DFT results

GGA-PBEsol run on In2BiSb (P-4m2) finished: c-axis component of the lattice thermal conductivity tensor at 300 K = 4.412 W/(m K)
r²SCAN run on Sn₂HfGeO₈ (C2/m, #12) finished: transverse acoustic velocity v_T in polycrystalline form = 3.831 km/s, Debye temperature (elastic) = 563.9 K
LDA run on Cu₂LiCsBr₄ (I222, #23) (remark: doubtful: it includes the strain energy of another functional's geometry) finished: ΔH_f = -1.14 eV per atom
r²SCAN run on zinc blende beryllium selenide (F4̄3m, #216), -0.8% isotropic strain within the (110) plane finished: theoretical band gap = 3.03 eV [measured: unstrained BeSe (F-43m): band gap 4.2 eV]
HSE run on Ca3NP (P63/mmc) finished: lowest Γ-point phonon frequency excluding acoustic modes (imaginary reported as negative) = -44.15 1/cm
HSE run on ZnRh₂Si₂ (P4/mbm, #127) finished: ΔH_f = -0.62 eV per atom
GGA-PBEsol run on Al₄N₃P (P4̄3m, #215), P = 16 GPa finished: lowest Γ-point phonon frequency excluding acoustic modes (imaginary reported as negative) = 230.9 1/cm
r²SCAN run on InAu₂Ta₂ (I4/mmm, #139) finished: ΔH_f = -0.01 eV per atom
PET-OMAD-S (machine-learned potential) run on Au₃Ge (Pm3̄m, #221) (remark: without LO-TO splitting) finished: ω_max(Γ) = 130 1/cm
MS-PBEl run on Cd₃PBrI₂ (Pm, #6) finished: ΔH_f = -0.49 eV per atom
MACE-MPA-0 (machine-learned potential) run on Ga₃AgBa (I4mm, #107) (remark: without LO-TO splitting) finished: ω_max(Γ) = 144 1/cm
rVV10 run on Zr2SSeTe2 (P3m1) finished: C33 = 39.52 GPa, C44 = 10.43 GPa, polycrystalline Poisson's ratio ν (Hill average) = 0.258